Computed values

Task: estimate the PBEsol result for Zn randomly substituted for Cu in copper (Cu) [Fm-3m] (12.0 for every 100 atomic sites of the perfect crystal).
Answer: typical nearest-neighbor distance d(Zn–Zn) 2.62 angstrom, typical nearest-neighbor distance from Zn to Cu 2.52 angstrom and typical nearest-neighbor distance d(Cu–Cu) 2.52 angstrom

Task: estimate the r²SCAN result for an O atom (bonded to 1 In and 3 Zn; 2.57 Å from the defect) at interstitial H (charge -1; as H on metal; nearest metals In at 1.8 Å, In at 1.9 Å, Zn at 2.9 Å, Zn at 3.0 Å and Zn at 3.2 Å) in amorphous In-Zn mixed oxide with a molar In-to-Zn ratio of 1:1 (remark: not checked against measurements; a learned potential made the glass; usually not the lowest form at this charge; without the cell's charged background, about 0.2 eV higher per unit of positive charge; with the core hole its sign may differ).
Answer: initial-state O 1s core-level shift (CLS) from the mean O binding energy in the defect-free film -0.13 eV and O 1s BE shift (initial state only, same atom, defective minus pristine) -0.40 eV

Task: estimate the r²SCAN result for Pb-doped GaSb (F-43m, 5.5×10²⁰ cm⁻³, 3.12% of Ga sites substituted) (ordered array of charge-neutral dopants, undoped lattice constants from r2SCAN+rVV10) (remark: not checked against measurements).
Answer: calculated energy gap change attributable purely to doping-induced lattice strain -0.098 eV

Q: What does a mean-field microkinetic model on rev-vdW-DF2 (worse than guessing on published processes) give for thermal ALD of NiSi on Ni/Si-terminated NiSi(111) from Ni(dmap)2, then SiH4, then H2 (doses: 10 Pa for 2 s then 100 Pa for 10 s then 100 Pa for 10 s, with 5 s purges, dmap: 1-dimethylamino-2-propoxide) (remark: this model missed its lab check; the precursor already loosens a ligand as it lands; the model has no sink for the precursor's carbon, so any that stays limits growth; saturation is unsure, as dense layers rebuild the surface; self-limited growth, off the film's composition, with solid SiO2 favoured; the amount may depend on the film's assumed reach)?
A: The net Ni atom uptake per ALD cycle at 400 °C is 10 atoms/nm² and the net Si atom uptake per ALD cycle at 400 °C is 20 atoms/nm².

Task: estimate the r²SCAN result for Ga-doped InAs (F-43m, 5.6×10²⁰ cm⁻³, 3.12% of In sites substituted) (regular array of uncharged dopant atoms, r2SCAN+rVV10-optimized cell of the undoped host, spin-orbit effects omitted) (remark: not checked against measurements).
Answer: host-band free-carrier density normalised to the dopant density 0.00

Q: What does HISS give for O interstitial defect in the vicinity of the orthorhombic Hf0.5Zr0.5O2(100)/a-Al2O3 interface (on the a-Al2O3 side, 4.4 Å from interface 1, bonds to Al: 3 at charge 0, 3 at charge -2) (remark: one site in one model; a metastable level in HSE06; not converged with the cell's size; a charge may be bound only by the small cell; its depth differs with its charge; the same calculation in HSE06 missed its lab check)?
A: The thermodynamic transition level (-1/-2) with respect to the valence band maximum of orthorhombic Hf0.5Zr0.5O2 is 2.59 eV.

Q: What does HSE06//r2SCAN+rVV10 give for the reaction O(surface) + 2 HF(g) → 2 F(surface) + H2O(g) on rearranged form of fluorinated wurtzite ZnO(10-10), with F, after replacing 2.2 O per nm² by 2 F each (1.34 nm² cell) (remark: not checked against measurements; a rebuilt layer, which a real surface needn't reach)?
A: The mean ΔE_rxn from zero up to this coverage is -0.53 eV.

Q: What does r2SCAN on HSE06 geometries give for Mn on Hf's site in HfSiO4 [I41/amd] (charge -1, spin 2, about C2v symmetry, nucleus: Mn with 6 O at 1.97 to 2.22 Å, part of the defect and with the most spin) (remark: transition-metal guests' couplings missed their lab check; the orbital term is left out, and may be large)?
A: The isotropic hyperfine constant a of ⁵⁵Mn is -132 MHz and the ⁵⁵Mn dipolar HFC constant (A∥ − A_iso)/2 is -30.1 MHz.

Task: estimate the PBEsol ΔSCF on r2SCAN+rVV10 geometries result for a Si atom (in C6H16NSi; bonded to 2 H and N, and to F of the surface) of reacted SiH3(NiPr2) (split into C6H16FNSi (with F from the slab, with no bond to the surface) and H (on Si)) on F-covered Si(100)-p(2×1) with all dimers doubly occupied (one F per dimer Si) (adsorbed at a surface density of 0.85 × 10¹⁴ per cm²) (remark: its lab check passed, but had no case like this; other products may be lower).
Answer: EB(Si 2p3/2) (adsorbate-free surface E_vac = 0, calibrated to one experimental line) 106.95 eV and Si 2p3/2 binding energy shift relative to the substrate peak 1.31 eV

Task: estimate the r²SCAN result for α-Ga2O3 (R-3c) with Si on 1.56% of the Ga sites (6.5×10²⁰ cm⁻³) (periodic array of neutral dopants, at the undoped r2SCAN lattice, no spin-orbit coupling) (remark: not checked against measurements).
Answer: number of free electrons donated by each dopant atom 1

Q: What does r2SCAN+rVV10 give for the ligand transfer F* + Zn(CH3)2 → CH3* + ZnF(CH3), which hands CH3 to the added Al atom (originally bonded to 5 F) on AlF3/α-AlF3(01-12) with one AlF3 unit added (1.92 nm² surface cell) (remark: not checked against measurements)?
A: The adsorption energy of the unreacted molecule (negative = exothermic) is -1.07 eV, the energy of the separated products relative to the separated reactants is 0.69 eV, the reaction energy from the separated reactants to the adsorbed products, before desorption is -0.88 eV and the ΔE_des of the gaseous product is 1.56 eV.

Q: What does RPBE give for Mn/W(110) (single adatom, 3% biaxial compression) (remark: the same calculation in r2SCAN+rVV10 missed its lab check on metal adatoms)?
A: The Eb of the adatom relative to the free atom (negative = bound) is -3.040 eV.

Task: estimate the r2SCAN-D4//ωB97X-D3(BJ) result for gaseous ZrO (name: zirconium monoxide) (remark: a ground state's spin is unsure).
Answer: adiabatic electron affinity 1.08 eV

Q: What does HSE06 give for V_O plus 2 N replacing 2 neighboring O, near the a-SiO2/a-InGaZnO4 heterointerface (3.3 Å from interface 1 on the amorphous InGaZnO4 side) (remark: one site in one model)?
A: The net spin magnetic moment in charge state 0 is 0.00 μB.

Q: What does ωB97M-V/C-PCM//B3LYP-D4 give for the Si-H cleavage reaction between the HF2⁻ anion and the native oxide layer on Si in aqueous media (cluster model: Si(OSiH3)2(SiH3)-H) (3 additional explicit H₂O, etchant at 1 mol L⁻¹, associative reaction path) (remark: this method missed its lab check)?
A: The Gibbs free energy barrier at 25 °C (largest rise from the reactants or any preceding minimum) is 62.9 kJ/mol and the log₁₀(k_TST/s⁻¹) per bond (25 °C, [etchant] = 1 M) is 1.8.

Task: estimate the r²SCAN result for an O atom (bonded to 3 In and 1 Ga; 3.66 Å from the defect) (the lower in shift of 2 such) at an O vacancy (charge +2; the missing O was bonded to 4 In; nearest metals In at 2.2 Å, In at 2.6 Å, In at 2.7 Å, In at 3.1 Å and In at 3.6 Å) in a-InGaZnO (In:Ga:Zn = 3:1:1) (remark: not checked against measurements; a learned potential made the glass; without the cell's charged background, about 0.2 eV higher per unit of positive charge; with the core hole its sign may differ).
Answer: initial-state O 1s core-level shift (CLS) from the mean O binding energy in the defect-free film 0.14 eV and O 1s BE shift (initial state only, same atom, defective minus pristine) -0.11 eV

Q: What does HSE06 at r2SCAN's lattice give for a defect pair of B substituting for Si and Be substituting for Si in 4H-silicon carbide (4H structure, charge state -1, defect point group C1)?
A: The minimum B-C bond distance at the defect site is 1.589 angstrom and the average Be–C bond length over 3 bonds to the defect Be is 1.796 angstrom.

Q: What does r2SCAN+rVV10 give for zinc blende ZnO doped with Y on 4.17% of cation sites, charge-compensated by cation vacancies on 2.08% of cation sites (zero external stress, random alloy modelled by one Zn45Y2O48 SQS) (remark: not checked against measurements)?
A: The energy relative to the wurtzite-type (B4) structure is 21.2 meV per formula unit.

Q: What does optB86b-vdW on r2SCAN geometries give for Ge migration by the interstitial mechanism in WN [Pm-3m] (remark: not checked against measurements)?
A: The 3D migration barrier is 4.82 eV and the formation energy of the highest transition state for Ge migration, referenced to bulk Ge is 7.44 eV.

Task: estimate the r²SCAN result for an O atom (bonded to 1 In and 2 Ga; 3.29 Å from the defect) at interstitial H (charge -1; as H on metal; nearest metals Ga at 1.7 Å, In at 2.2 Å, Ga at 2.8 Å, Zn at 2.9 Å and In at 3.0 Å) in a-InGaZnO (In:Ga:Zn = 2:3:1) (remark: not checked against measurements; a learned potential made the glass; usually not the lowest form at this charge; includes a lasting rearrangement of the glass; without the cell's charged background, about 0.2 eV higher per unit of positive charge; with the core hole its sign may differ).
Answer: initial-state O 1s core-level shift (CLS) from the mean O binding energy in the defect-free film -0.43 eV and O 1s BE shift (initial state only, same atom, defective minus pristine) -0.08 eV

Q: What does rev-vdW-DF2 give for the band of the antisymmetric N-C stretch of CH3 bonded to N (the highest in wavenumber of 3 such; one mode per cell) at the reacting site after the step Hf(NMe2)4 → Hf(NMe2)3* + NMe2* on AlN(10-10) (bare) (cell area 0.9 nm²) (remark: not checked against measurements; the product may have lower forms)?
A: The absolute IR intensity A per cell (E-field perpendicular to the surface) is 10 km/mol.

Task: estimate the r2SCAN+rVV10 result for a shorted HfO2-based FeCAP (Pca21 phase, (111) orientation) with Ni(111) electrodes (6 cation layers thick, fcc Ni strained to match the film, abrupt interfaces, single domain, polarization referenced to cubic fluorite) (remark: this method missed its lab check; includes any change in the interface's bonding).
Answer: switching-induced shift of the electron injection barrier (P away from minus toward the electrode) -0.08 eV and effective interfacial screening length -0.011 angstrom

Q: What does r2SCAN ΔSCF give for a Hf atom (bonded to 5 O at 2.03 to 2.27 Å and 1 N at 2.05 Å; bonded to the added N; 3.0 Å into the monoclinic HfO2(010) from the electrode's outer plane) at N on O's site (1.5 Å into the monoclinic HfO2(010) from the electrode's outer plane) in a stack of stack of HfO2 (monoclinic, (010) orientation) between TiN(001) electrodes with its oxygen content raised by 7.5 atoms/nm² (remark: atoms' shifts narrowly missed their lab check; one small model of the interface; includes a wider rearrangement of the stack; the frozen core made Hf's shifts 21% too large in test molecules)?
A: The change in the same atom's Hf 4f binding energy on introducing the defect is -0.20 eV.

Task: estimate the LAK on r2SCAN geometries result for an O atom (bonded to 1 In and 3 Zn; 3.83 Å from the defect) at interstitial H (charge -1; as a hydroxyl; nearest metals Zn at 2.1 Å, Zn at 2.3 Å, Zn at 2.4 Å, In at 2.5 Å and In at 2.7 Å) in amorphous In-Ga-Zn oxide (In:Ga:Zn = 2:1:3) (remark: such values missed their lab check; a learned potential made the glass; the structure isn't a minimum in HSE06; metals trap two of the electrons, and in HSE06 such forms are almost never as stable as charge +1; includes a lasting rearrangement of the glass; the sign means little, as η is near 1).
Answer: ¹⁷O quadrupole coupling constant (C_Q) -1.51 MHz

Q: What does r2SCAN+rVV10 give for a surface Ir atom (bonded to 9 Ir, and to Cl of the adsorbate; 0.1 Å above the adsorbate-free surface's top heavy atom; one of 2 alike) beside intact adsorbed NbCl5 on clean Ir(111) surface (adsorbed at a surface density of 0.98 × 10¹⁴ per cm²)?
A: The smallest bonded Ir–Ir distance is 2.68 angstrom, the Ir-Ir bond length (max) is 2.77 angstrom and the Ir–Cl(ads) bond length is 2.39 angstrom.

Q: What does PBE0-D3(BJ)//ωB97X-D3(BJ) give for the gas-phase dissociative ionization e⁻ + Zr(SiH3)(NMe2)3 → Zr(NMe2)3 + SiH3⁺ + 2 e⁻ (remark: not checked against measurements)?
A: The thermochemical threshold at 0 K is 11.05 eV.

Task: estimate the r2SCAN+rVV10 result for a normal Si–Si bond in the vicinity of the Si0.75Ge0.25(001)/SiO2 interface (Si0.75Ge0.25 at the in-plane lattice constant of Si) (1.6 Å into the Si0.75Ge0.25 from interface 1, total charge 0, reaction: Si-Si + H2S → Si-SH + H-Si) (remark: one path at one site in one model; an end point may not be fully relaxed; more than one step, with one saddle converged; not checked against measurements).
Answer: apparent activation energy relative to the separated neutral site and gas-phase H2S 2.45 eV

Q: What does RPBE on r2SCAN geometries give for Li substituting for Zr in zirconium disilicide (ZrSi2) [Cmcm] (remark: not checked against measurements)?
A: The defect formation energy of dissolved Li, chemical potentials fixed by bulk Li and bulk Zr is 2.29 eV.

Q: What does HSE06 give for a defect pair of C substituting for Si and an O vacancy defect in low quartz (silicon dioxide) (μ_tot(q = +1) = 1 μB, μ_tot(q = 0) = 0 μB, q = 0 in a metastable atomic configuration) (remark: one charge is never the lowest (negative U))?
A: The mass-weighted atomic displacement between the relaxed +1 and 0 charge states is 10.58 amu^½ Å and the maximum displacement of any atom between the q = +1 and q = 0 geometries is 1.14 angstrom.

Task: estimate the r2SCAN with HSE06 band edges result for an interstitial As atom in Ga3AlP4 [P-43m] (alloy with an ordered atomic arrangement) (remark: a lower state may be missing; the guest may have taken a host atom's site; a further charge may be stable).
Answer: highest stable charge state 1 e

Q: What does r²SCAN give for an O atom (bonded to 1 In, 1 Ga and 1 Zn; 3.09 Å from the defect) at an O vacancy holding one H (charge -1; as H on metal; the missing O was bonded to 2 In, 1 Ga and 1 Zn; nearest metals Zn at 1.9 Å, In at 2.3 Å, In at 2.3 Å, Ga at 2.5 Å and In at 3.4 Å) in a-InGaZnO (In:Ga:Zn = 1:2:1) (remark: such values missed their lab check; a learned potential made the glass; it may ionize in a larger cell; metals trap two of the electrons, and in HSE06 such forms are almost never as stable as charge +1)?
A: The ¹⁷O quadrupole coupling constant (C_Q) is 2.75 MHz and the η (EFG) is 0.22.

Q: What does harmonic transition-state theory on RPBE//rev-vdW-DF2 give for the reaction Rh(acac)(cod)* → Rh(cyclo[CCH2CH2CHCHCH2CH2CH])(acac)* + H* on Rh(211) precovered with 7.3 CO per nm² (1.78 nm² cell, acac: acetylacetonate, cod: 1,5-cyclooctadiene) (remark: may be too fast, as any rise to the separated fragments isn't counted; the reactant is unbound in this method, so this means little)?
A: The log10 of the forward rate constant in s⁻¹ at 200 °C is 1.4, the log10 of the forward rate constant in s⁻¹ at 300 °C is 3.3 and the log10 of the forward rate constant in s⁻¹ at 400 °C is 4.6.